Computed values

Cu3FeS4 (space group I-42m) / r2SCAN+rVV10 / largest atomic magnetic moment 3.24 μ_B / saturation magnetisation μ_0M_s 0.25 T / unsigned degree of spin polarisation at EF 79 % / E(lowest non-FM order) − E(FM) 113 meV per magnetic atom
Heusler Co2GaTa / r2SCAN / largest atomic magnetic moment 1.16 μ_B / saturation magnetisation μ_0M_s 0.45 T / unsigned degree of spin polarisation at EF 100 % / E(lowest non-FM order) − E(FM) 131 meV per magnetic atom
Ni8SiSe15 (space group Cm) / r2SCAN / largest atomic magnetic moment 1.20 μ_B / saturation magnetisation μ_0M_s 0.00 T
Ca2Co3O8 (space group P2/c) / r2SCAN+U / largest atomic magnetic moment 0.82 μ_B / saturation magnetisation μ_0M_s 0.00 T / E(lowest non-FM order) − E(FM) -5 meV per magnetic atom
Fe4Mg11O15 (space group Immm) / r2SCAN / largest atomic magnetic moment 3.42 μ_B / saturation magnetisation μ_0M_s 0.00 T / E(lowest non-FM order) − E(FM) -12 meV per magnetic atom
S8V6Y (space group P2/m) / r2SCAN / largest atomic magnetic moment 2.21 μ_B / saturation magnetisation μ_0M_s 0.00 T / E(lowest non-FM order) − E(FM) -151.1 meV per magnetic atom
Cs3Li2Te2 (space group I4/mmm) / r2SCAN+rVV10 / largest atomic magnetic moment 0.13 μ_B / saturation magnetisation μ_0M_s 0.03 T / unsigned degree of spin polarisation at EF 36 %
Ag7GdHgSe8Sn3Te4 (space group P1) / r2SCAN (remark: the magnetic order is undecided) / largest atomic magnetic moment 6.99 μ_B / saturation magnetisation μ_0M_s 0.11 T / E(lowest non-FM order) − E(FM) 0.0 meV per magnetic atom
La7Sc (space group Cmmm) / r2SCAN / largest atomic magnetic moment 0.71 μ_B / saturation magnetisation μ_0M_s 0.00 T / unsigned degree of spin polarisation at EF 0.00 % / E(lowest non-FM order) − E(FM) -31 meV per magnetic atom
CaLa2Al3O9 (space group P-3c1) / r2SCAN (remark: the magnetic order is undecided) / largest atomic magnetic moment 0.12 μ_B / saturation magnetisation μ_0M_s 0.07 T / unsigned degree of spin polarisation at EF 64 % / E(lowest non-FM order) − E(FM) 1 meV per magnetic atom
Ba2FeMo2NiO12Sr2 (space group Pmmm) / r2SCAN / largest atomic magnetic moment 3.74 μ_B / saturation magnetisation μ_0M_s 0.09 T / unsigned degree of spin polarisation at EF 100 % / E(lowest non-FM order) − E(FM) -11 meV per magnetic atom
AuCoIr7 (space group P-3m1) / r2SCAN / largest atomic magnetic moment 2.10 μ_B / saturation magnetisation μ_0M_s 0.00 T / unsigned degree of spin polarisation at EF 0.00 % / E(lowest non-FM order) − E(FM) -10 meV per magnetic atom
Cr19O48 (space group P-1) / r2SCAN+U (remark: the magnetic order is undecided) / largest atomic magnetic moment 2.27 μ_B / saturation magnetisation μ_0M_s 0.07 T / E(lowest non-FM order) − E(FM) -3 meV per magnetic atom
IrNiSr2 (space group R3m) / r2SCAN+rVV10 (remark: the magnetic order is undecided) / largest atomic magnetic moment 0.23 μ_B / saturation magnetisation μ_0M_s 0.00 T / unsigned degree of spin polarisation at EF 0.00 % / E(lowest non-FM order) − E(FM) 0.0 meV per magnetic atom
Co2MnSb (space group Cmcm) / r2SCAN / largest atomic magnetic moment 3.79 μ_B / saturation magnetisation μ_0M_s 1.39 T / unsigned degree of spin polarisation at EF 50 % / E(lowest non-FM order) − E(FM) 4 meV per magnetic atom
NbO5W (space group C2/c) / r2SCAN+U / largest atomic magnetic moment 0.42 μ_B / saturation magnetisation μ_0M_s 0.00 T / E(lowest non-FM order) − E(FM) -1 meV per magnetic atom